DFT results

We ran DFT-PBEsol on substitutional Ge on the Sb site in trigonal cesium antimony bromide (1 in 4) (remark: doubtful: the moment doesn't fit the electron count, so bands are partly filled on this k-mesh) and found that its net spin moment of the cell is 0.556 μB and its largest spin moment on one atom is 0.107 μB.